Simulation summary

Crystal  Symmetry  Case  Functional  Remark  Formation energy with Fermi level in mid gap [eV]
orthopyroxene magnesium metagermanate  -  Ge antisite on the Mg site (Ge_Mg), 8c position, (x, y, z) = (0.15, 0.12, 0.16), growth chemical potentials minimizing the defect's E_form  r2SCAN with HSE06 band edges  further charges may be stable  -0.07
stannite Cu2ZnSiS4  I-42m  Zn on Si's site, in the growth that favours it most  r2SCAN with HSE06 band edges  further charges may be stable  0.77
B₅O₁₂Tm₃  Pmna  F at the O position (F_O), Wyckoff site 4h, x = 0, y = 0.24, z = 0.93, growth conditions giving the lowest defect formation energy  r2SCAN with HSE06 band edges  -  0.31
Ca₂O₄Pd  Pbam  C at the O position (C_O), 4g site (0.21, 0.05, 0), chemical potentials set by the decomposition products  r2SCAN with HSE06 band edges  further charges may be stable  7.18